Calculated properties

Q: What does r2SCAN+rVV10 give for InGaB2As4 (P1)?
A: The theoretical E_gap is 0.39 eV.

Q: What does HSE06 give for LaInAl intermetallic (P-6m2, no. 187)?
A: The theoretical E_gap is 0.00 eV.

Q: What does HSE06 give for Ti4PbCaBa2O12 (Fmm2, no. 42)?
A: The theoretical E_gap is 3.69 eV.

Task: estimate the HSE06 result for beryllium zinc sulfide (BeZn3S4) (Fmm2, no. 42).
Answer: theoretical E_gap 3.95 eV

Q: What does LDA give for the (1 1 0) surface plane of Mo3Cr4 intermetallic (I4/mmm, no. 139) (6.3 Å film)?
A: The theoretical E_gap is 0.00 eV.

Experiment gives InN (P63mc) a band gap of 0.7 eV (300 K, direct).
Task: estimate the HSE06 result for wurtzite InN (P63mc, no. 186).
Answer: theoretical E_gap 0.70 eV

Task: estimate the HSE06 result for LaYAg2 intermetallic (Fm-3m, no. 225).
Answer: theoretical E_gap 0.00 eV

Task: estimate the HSE06 result for the (10-10) surface plane of Au2Sn3 intermetallic (R-3c, no. 167) (8.4 Å film).
Answer: theoretical E_gap 0.00 eV

Q: What does LDA give for a (1 0 0)-oriented GaInSSe surface (Pmn21, no. 31) (9.7 Å film)?
A: The theoretical E_gap is 1.08 eV.

Task: estimate the HISS result for the (11-20) surface plane of palladium nickel fluoride (PdNiF6) (R-3, no. 148) (4.9 Å film).
Answer: theoretical E_gap 4.73 eV

Task: estimate the r2SCAN result for a (010) thin film of strontium tungsten oxide (SrWO4) (about 12 Å thick (on the ordered crystal's own axes), with Se for the outermost O).
Answer: theoretical E_gap 1.49 eV

Q: What does HSE06 give for a (1 0 0)-oriented KGeF3 surface (P21/m, no. 11) (13.5 Å film)?
A: The theoretical E_gap is 4.83 eV.

Task: estimate the r2SCAN result for the (1 0 0) surface plane of Ag4Al7 intermetallic (C2/m, no. 12) (9.1 Å film).
Answer: theoretical E_gap 0.00 eV

Q: What does LDA give for a 2D sheet of RhSbSe4 (C2/m, no. 12) (3 layers)?
A: The theoretical E_gap is 0.64 eV.

Q: What does HSE06 give for Ti6Ir5 intermetallic (Cmmm, no. 65)?
A: The theoretical E_gap is 0.00 eV.

Task: estimate the HSE06 result for the (1 1 0) surface plane of NbRuNiAl intermetallic (F-43m, no. 216) (10.7 Å film).
Answer: theoretical E_gap 0.00 eV